A B atom (bonded to 3 F, and to O of the surface) of intact adsorbed BF3 on hydroxylated wurtzite ZnO(0001), with 5.6 bridging OH per nm² (coverage 0.92 per nm²) was studied in HSE06 ΔSCF on r2SCAN+rVV10 geometries (remark: its lab check passed, but had no case like this; the slab has an unscreened polarization field; the slab's own field lowers the top's lines by roughly 0.2 eV against the substrate's; a bond of the surface opens), where its B 1s core-level binding energy (CLBE, from the surface's pre-adsorption vacuum level, aligned to one measured peak) equals 197.12 eV.
A B atom (in B2H5; bonded to 3 H and B, and to N of the surface; B-B 1.85 Å, B-surface N 1.59 Å) of reacted B2H6 (split into B2H5 (on N and Si) and H (on Si)) on clean β-Si3N4(0001) surface (at a coverage of 0.67/nm²) was studied in HSE06 ΔSCF on r2SCAN+rVV10 geometries (remark: its lab check passed, but had no case like this; the surface is metastable, as it has a lower form; other products may be lower), where its B 1s core-level binding energy (CLBE, from the surface's pre-adsorption vacuum level, aligned to one measured peak) equals 195.47 eV.
Within HSE06 ΔSCF, an added B atom (bonded to 1 O at 1.37 Å and 2 N at 1.46 to 1.51 Å; 4.0 Å into the amorphous Si4O5N2 from the interface) at a Si dangling bond (backed by two N and one O) with B in place of the Si (charge 0; 4.0 Å into the amorphous Si4O5N2 from the interface) in a stack of Si4O5N2 layer on the (001) surface of silicon (remark: atoms' shifts narrowly missed their lab check; one small model of the interface) is found to have a Si-VBM-referenced B 1s binding energy Eb with single-line calibration to experiment of 192.08 eV.
A B atom (in BCl2; bonded to 2 Cl, and to Si of the surface) of reacted BCl3 (split into BCl2 (on Si) and Cl (on Si)) on bare Si(111), with adatoms and rest atoms (2×2) (coverage 0.65 per nm²) was studied in PBEsol ΔSCF on r2SCAN+rVV10 geometries (remark: its lab check passed, but had no case like this; the real surface's full reconstruction is left out; other products may be lower; less sure, as electrons probably drifted into a level that the hole pulls down), where its B 1s core-level binding energy (CLBE, from the surface's pre-adsorption vacuum level, aligned to one measured peak) equals 195.91 eV.
An added B atom (bonded to 1 O at 1.33 Å and 2 Ge at 2.07 to 2.08 Å; 0.9 Å into the Si0.75Ge0.25 from the Si0.75Ge0.25/SiO2 interface at the channel's lower face) at a Si dangling bond (backed by two Ge and one O) with B in place of the Si (charge 0; 0.9 Å into the Si0.75Ge0.25 from the Si0.75Ge0.25/SiO2 interface at the channel's lower face) in a stack of HfO2 with an interfacial layer of SiO2 on Si0.75Ge0.25(001) strained to match silicon was studied in HSE06 ΔSCF (remark: atoms' shifts narrowly missed their lab check; one small model of the interface; the alloy is an ordered stand-in), where its B 1s core-level energy below the Si0.75Ge0.25 valence band maximum, with one-point calibration to experiment equals 189.93 eV.
A B atom (in B2H5; bonded to 3 H and B, and to 3 Cu of the surface) of the adsorbed product of the step B2H6 → H* + B2H5* (B2H6 dissociates at its B-H bond) on bare Cu(111) slab (at a coverage of 1.14/nm²) was studied in PBEsol ΔSCF on r2SCAN+rVV10 geometries (remark: its lab check passed, but had no case like this; the product may have lower forms), where its B 1s BE (vs. EF, one-point calibration to experiment) equals 189.85 eV.
A B atom (bonded to 3 H, and to Si and 2 Ti of the surface) of intact adsorbed BH3 on clean C54-TiSi2(001) (at a coverage of 0.64/nm²) was studied in RPBE ΔSCF on r2SCAN+rVV10 geometries (remark: its lab check passed, but had no case like this; the thin slab distorts; the surface is metastable, as it has a lower form; a bond of the surface opens), where its B 1s BE (vs. EF, one-point calibration to experiment) equals 188.41 eV.
A B atom (bonded to 3 F, and to As of the surface) of intact adsorbed BF3 on bare GaAs (110) substrate (at a coverage of 0.74/nm²) was studied in PBEsol ΔSCF on r2SCAN+rVV10 geometries (remark: its lab check passed, but had no case like this), where its B 1s core-level binding energy (CLBE, from the surface's pre-adsorption vacuum level, aligned to one measured peak) equals 198.07 eV.